{"compound": "amorphous indium zinc oxide with an atomic In:Zn ratio of 1:3", "system": "O atom (bonded to 2 In and 2 Zn; 3.09 Å from the defect) at interstitial H (charge +1; as a hydroxyl; nearest metals Zn at 2.4 Å, In at 2.5 Å, Zn at 2.5 Å, In at 2.6 Å and Zn at 3.0 Å)", "method": "LAK on r²SCAN geometries", "remark": "such values missed their lab check; a learned potential made the glass", "electric quadrupole coupling constant C_Q of the O-17 nucleus [MHz]": 2.48}
{"compound": "amorphous In-Ga-Zn oxide (In:Ga:Zn = 1:1:2)", "system": "O atom (bonded to 2 Ga and 1 Zn; 3.61 Å from the defect) at an O vacancy (charge +2; the missing O was bonded to 1 In and 2 Ga; nearest metals Ga at 1.8 Å, In at 2.4 Å, Ga at 2.7 Å, Ga at 3.2 Å and In at 3.6 Å)", "method": "HSE06 on r²SCAN geometries", "remark": "such values missed their lab check; a learned potential made the glass", "electric quadrupole coupling constant C_Q of the O-17 nucleus [MHz]": 5.83}
{"compound": "amorphous gallium zinc oxide with an atomic Ga:Zn ratio of 1:1", "system": "O atom (bonded to 2 Ga and 2 Zn at 1.89 to 2.07 Å), non-defective cell, melt-quench realization 3", "method": "LAK on r²SCAN geometries", "remark": "such values missed their lab check; a learned potential made the glass", "electric quadrupole coupling constant C_Q of the O-17 nucleus [MHz]": 2.00}
{"compound": "amorphous In-Ga oxide (In:Ga = 2:1)", "system": "O atom (bonded to 3 In; 3.30 Å from the defect) at an O vacancy holding one H (charge -1; as H on metal; the missing O was bonded to 4 In; nearest metals In at 2.0 Å, In at 2.2 Å, In at 2.4 Å, In at 2.6 Å and Ga at 3.4 Å)", "method": "LAK on r²SCAN geometries", "remark": "such values missed their lab check; a learned potential made the glass; it may ionize in a larger cell; metals trap two of the electrons, and in HSE06 such forms are almost never as stable as charge +1; includes a lasting rearrangement of the glass", "electric quadrupole coupling constant C_Q of the O-17 nucleus [MHz]": 5.14}
{"compound": "amorphous indium gallium oxide with an atomic In:Ga ratio of 1:2", "system": "O atom (bonded to 1 In and 2 Ga at 1.80 to 2.20 Å), non-defective cell, melt-quench realization 4", "method": "LAK on r²SCAN geometries", "remark": "such values missed their lab check; a learned potential made the glass", "electric quadrupole coupling constant C_Q of the O-17 nucleus [MHz]": 4.55}
{"compound": "amorphous In-Ga-Zn oxide (In:Ga:Zn = 1:3:6)", "system": "O atom (bonded to 3 In and 1 Zn at 2.08 to 2.24 Å), defect-free, quenched sample 7", "method": "LAK on r²SCAN geometries", "remark": "such values missed their lab check; a learned potential made the glass", "electric quadrupole coupling constant C_Q of the O-17 nucleus [MHz]": -2.81}
{"compound": "amorphous InGaZnO₄ generated with a cooling rate of 3 K/ps", "system": "O atom (bonded to 2 In and 2 Ga; 2.99 Å from the defect) at interstitial H (charge -1; as H on metal; nearest metals In at 1.8 Å, Zn at 2.5 Å, Ga at 2.9 Å, In at 3.1 Å and Ga at 3.1 Å)", "method": "DFT (r2SCAN)", "remark": "such values missed their lab check; a learned potential made the glass; usually not the lowest form at this charge; includes a lasting rearrangement of the glass", "electric quadrupole coupling constant C_Q of the O-17 nucleus [MHz]": 3.41, "electric field gradient asymmetry parameter": 0.39}
{"compound": "amorphous Ga₂O₃", "system": "O atom (neighbours Ga at 1.77 Å (which has 4 O), Ga at 1.78 Å (4 O); 1.89 Å from the defect) at an O vacancy (charge +2; the missing O was bonded to 3 Ga; nearest metals Ga at 2.4 Å, Ga at 2.7 Å, Ga at 2.8 Å, Ga at 3.0 Å and Ga at 3.0 Å)", "method": "DFT (r2SCAN)", "remark": "such values missed their lab check; a learned potential made the glass", "electric quadrupole coupling constant C_Q of the O-17 nucleus [MHz]": -5.73, "electric field gradient asymmetry parameter": 0.48}
{"compound": "amorphous indium gallium oxide with an atomic In:Ga ratio of 1:5", "system": "O atom (neighbours Ga at 1.87 Å (which has 5 O), Ga at 1.97 Å (4 O), In at 2.03 Å (6 O); 3.56 Å from the defect) at an O vacancy (charge 0; the missing O was bonded to 4 Ga; nearest metals Ga at 1.9 Å, Ga at 1.9 Å, Ga at 2.4 Å, Ga at 2.8 Å and Ga at 3.1 Å)", "method": "LAK on r²SCAN geometries", "remark": "such values missed their lab check; a learned potential made the glass; includes a lasting rearrangement of the glass", "electric quadrupole coupling constant C_Q of the O-17 nucleus [MHz]": 4.12, "electric field gradient asymmetry parameter": 0.51}
{"compound": "amorphous In-Ga oxide (In:Ga = 1:1)", "system": "O atom (bonded to 2 In and 2 Ga; 2.65 Å from the defect) at an O vacancy with one H 4.3 Å away (charge -1; as H on metal; the missing O was bonded to 1 In and 2 Ga; the metals nearest to the vacant site are Ga at 1.6 Å, Ga at 1.7 Å, In at 1.8 Å, Ga at 2.7 Å and Ga at 4.2 Å)", "method": "HSE06 on r²SCAN geometries", "remark": "such values missed their lab check; a learned potential made the glass; metals trap two of the electrons, and in HSE06 such forms are almost never as stable as charge +1", "electric quadrupole coupling constant C_Q of the O-17 nucleus [MHz]": 2.48}
{"compound": "amorphous In-Ga-Zn oxide (In:Ga:Zn = 2:3:1)", "system": "O atom (bonded to 1 In and 2 Ga; 3.99 Å from the defect) at interstitial H (charge -1; as a hydroxyl; nearest metals Ga at 2.1 Å, Ga at 2.3 Å, In at 2.4 Å, Zn at 2.7 Å and Zn at 3.2 Å)", "method": "HSE06 on r²SCAN geometries", "remark": "such values missed their lab check; a learned potential made the glass; the structure isn't a minimum in HSE06; metals trap two of the electrons, and in HSE06 such forms are almost never as stable as charge +1", "electric quadrupole coupling constant C_Q of the O-17 nucleus [MHz]": 4.28}
{"compound": "amorphous gallium zinc oxide with an atomic Ga:Zn ratio of 5:1", "system": "O atom (bonded to 2 Ga and 1 Zn; 3.50 Å from the defect) at interstitial H (charge -1; as H on metal; nearest metals Zn at 1.7 Å, Ga at 1.7 Å, Zn at 2.5 Å, Ga at 2.9 Å and Ga at 3.1 Å)", "method": "HSE06 on r²SCAN geometries", "remark": "such values missed their lab check; a learned potential made the glass; usually not the lowest form at this charge", "electric quadrupole coupling constant C_Q of the O-17 nucleus [MHz]": -5.54}
{"compound": "amorphous indium gallium zinc oxide with an atomic ratio of In:Ga:Zn = 2:1:1", "system": "O atom (bonded to 1 In, 1 Ga and 1 Zn; 3.99 Å from the defect) at an O vacancy with one H 2.3 Å away (charge -1; as H on metal; the missing O was bonded to 1 In and 2 Ga; the metals nearest to the vacant site are Ga at 1.7 Å, In at 1.7 Å, Ga at 2.2 Å, Zn at 3.2 Å and In at 3.2 Å)", "method": "HSE06 on r²SCAN geometries", "remark": "such values missed their lab check; a learned potential made the glass; it may ionize in a larger cell; metals trap two of the electrons, and in HSE06 such forms are almost never as stable as charge +1", "electric quadrupole coupling constant C_Q of the O-17 nucleus [MHz]": 5.27}
{"compound": "amorphous indium zinc oxide with an atomic In:Zn ratio of 1:2", "system": "O atom (bonded to 2 In and 2 Zn; 2.94 Å from the defect) at an O vacancy (charge +2; the missing O was bonded to 2 In and 2 Zn; nearest metals In at 2.2 Å, Zn at 2.2 Å, In at 2.3 Å, Zn at 2.8 Å and Zn at 3.4 Å)", "method": "HSE06 on r²SCAN geometries", "remark": "such values missed their lab check; a learned potential made the glass", "electric quadrupole coupling constant C_Q of the O-17 nucleus [MHz]": -3.49}
{"compound": "amorphous indium zinc oxide with an atomic In:Zn ratio of 1:5", "system": "O atom (bonded to 1 In and 3 Zn at 2.00 to 2.26 Å), non-defective cell, melt-quench realization 6", "method": "LAK on r²SCAN geometries", "remark": "such values missed their lab check; a learned potential made the glass", "electric quadrupole coupling constant C_Q of the O-17 nucleus [MHz]": 3.89}
{"compound": "amorphous gallium zinc oxide with an atomic Ga:Zn ratio of 2:1", "system": "O atom (bonded to 3 Ga; 3.04 Å from the defect) at an O vacancy (charge +2; the missing O was bonded to 3 Ga; nearest metals Ga at 2.0 Å, Ga at 2.5 Å, Ga at 3.1 Å, Ga at 3.5 Å and Ga at 3.5 Å)", "method": "DFT (r2SCAN)", "remark": "such values missed their lab check; a learned potential made the glass", "electric quadrupole coupling constant C_Q of the O-17 nucleus [MHz]": 6.28, "electric field gradient asymmetry parameter": 0.53}